* HfPd6Ga (P4/mmm): DFT-r2SCAN distance between the nearest palladium and gallium atoms 2.77 Å, shortest Pd–Pd distance 2.78 Å, distance between the nearest hafnium and palladium atoms 2.79 Å
* Rb4U3NbO12 (Im-3m): r2SCAN+U formation enthalpy -3.05 eV atom⁻¹